An O atom (neighbours Ga at 1.78 Å (which has 4 O), Zn at 2.02 Å (4 O), In at 2.18 Å (5 O); 2.22 Å from the defect) at an O vacancy (charge +2; the missing O was bonded to 2 In and 1 Ga; nearest metals In at 2.5 Å, In at 2.6 Å, Ga at 2.6 Å, Ga at 3.2 Å and Zn at 3.2 Å) in non-crystalline InGaZnO4 formed by cooling at 3 kelvin per picosecond was studied in r2SCAN (remark: such values missed their lab check; a learned potential made the glass), where its quadrupole coupling C_Q of ¹⁷O equals 4.40 MHz and its field-gradient asymmetry η equals 0.60.